First-principles data

## MnTiVSe<sub>4</sub> in P1, Hf substitutional on Ti (Hf<sub>Ti</sub>), 1 in 4
PET-OMat-S (machine-learned potential) results
substitutional energy: -0.3 eV